Simulation summary

| Compound | Symmetry | Method | Result |
|---|---|---|---|
| MnPdAu | Cm | r2SCAN meta-GGA | sizes of spin moments (with spin-orbit coupling, Mn) 4.15 μB |
| CsNaPuO3 | P21/m, No. 11 | r2SCAN meta-GGA | sizes of spin moments (with spin-orbit coupling, Pu) 3.34 μB; net spin moment (with spin-orbit coupling) 3.85 μB per formula unit |